DFT results

MoSSe [P-3m1]
functional: PBEsol
remark: doubtful: it includes the strain energy of another functional's geometry
E_f: -0.8 eV/atom

Ga3AsP2 [P4mm]
functional: PBE+D4
remark: doubtful: it includes the strain energy of another functional's geometry
E_f: -0.1 eV/atom

ScPd5I2 [I4/mmm], sheet, 1 layer
functional: PET-OMAD-S (machine-learned potential)
remark: doubtful: it includes the strain energy of another functional's geometry
E_f: -0.6 eV/atom

trigonal Ta4NbVN6 [P3]
functional: SCAN
E_f: -1.3 eV/atom

Sb2Se3, sheet
functional: PBEsol
E_f: -0.2 eV/atom

BeCo2Si [Fm-3m]
functional: PBEsol
E_f: -0.7 eV/atom

monoclinic V2Pt5NiSi8 [Pm]
functional: revTPSS
remark: doubtful: it includes the strain energy of another functional's geometry
E_f: -0.6 eV/atom

rhombohedral YSc3In4O12 [R3]
functional: PBE
E_f: -2.5 eV/atom